Calculated properties

In$_2$Ir [#12] was studied in HISS, where its average DOS within approximately ±0.2 eV of the Fermi level equals 0.298 states/eV per atom. Within rev-vdW-DF2, CHf$_3$N$_3$Nb [#71] (at the lattice parameters of Hf$_3$ZrCN$_3$) is found to have an average DOS within approximately ±0.2 eV of the Fermi level of 0.295 states/eV per atom. Within r2SCAN+rVV10, Ga$_5$MoSc$_2$ [#107] is found to have an average DOS within approximately ±0.2 eV of the Fermi level of 0.398 states/eV per atom. Within rMS-RPBEl, GaNbZn$_2$ [#123] is found to have an average DOS within approximately ±0.2 eV of the Fermi level of 0.212 states/eV per atom and a mean carrier speed at the Fermi energy of 7.527 10⁵ m/s. Within optB88-vdW, AlGa$_3$Sc$_2$Zn$_4$ [#21] is found to have an average DOS within approximately ±0.2 eV of the Fermi level of 0.260 states/eV per atom. HfMo$_2$Nb [#225] was studied in MGGAC, where its average DOS within approximately ±0.2 eV of the Fermi level equals 1.141 states/eV per atom and its mean carrier speed at the Fermi energy equals 5.284 10⁵ m/s. VGa [Cmcm] was studied in DFT (r2SCAN), where its average DOS within approximately ±0.2 eV of the Fermi level equals 0.460 states/eV per atom and its mean carrier speed at the Fermi energy equals 3.156 10⁵ m/s. Within SCAN, W2IrPt [Cmmm] is found to have an average DOS within approximately ±0.2 eV of the Fermi level of 0.497 states/eV per atom and a mean carrier speed at the Fermi energy of 5.422 10⁵ m/s.